DFT results

r²SCAN gives a neutral N interstitial in WTaN2 in P-6m2 (36-atom cell) a density of electronic states g(E) within roughly 0.4 eV on either side of the Fermi level of 0.336 states/eV per atom.
GGA-PBE gives the point defect Mn_Cr in NbCrP in Pnma (1 in 8) a density of electronic states g(E) within roughly 0.4 eV on either side of the Fermi level of 0.747 states/eV per atom, an electron spin polarization in an energy window around EF of 10.02 %, a total spin magnetic moment of the cell of 11.65 μB and a maximum spin magnetic moment on a single atom of 1.809 μB.